Calculated properties

tetragonal Ti₂Pd₉Te (space group P4/mmm); r2SCAN; interband ε2 (0.5 eV) 35; interband ε2 (0.75 eV) 27; interband ε2 (1 eV) 32; interband ε2 (1.25 eV) 42; interband ε2 (1.5 eV) 42; interband ε2 (2 eV) 38
triclinic CsH₃P₂O₇·H₂O (space group P1̄); r2SCAN; distance to the next valence band 0.00 eV
tetragonal MgRuSi₄ (space group I4/mcm); r2SCAN; mean interband ε2 from 800 to 2500 nm 15
triclinic C₆H₁₅Cl₂N (space group P1̄); r²SCAN+rVV10; field gradient Vzz (N) -2.85 ×10²¹ V/m²; field gradient's asymmetry (N) 0.23; quadrupole coupling size (N) 1.41 MHz; highest NQR line (N) 1.14 MHz
monoclinic CsKCeS₃ (space group C2/c); r²SCAN+rVV10; distance to the next valence band 0.00 eV
orthorhombic La₃MoO₇ (space group Cmcm); r²SCAN+U; distance to the next valence band of its spin 0.02 eV
rhombohedral Na₂MnCl₆ (space group R3̄); r²SCAN+U+rVV10; elastic constant (C11) 40.9 GPa; elastic constant (C12) 15.2 GPa; elastic constant (C13) 9.4 GPa; elastic constant (C33) 23.1 GPa; elastic constant (C44) 9.2 GPa; elastic constant (C14) 1.1 GPa
orthorhombic Y₂CuN (space group Cmcm); r2SCAN; volume 17.9 Å³ per atom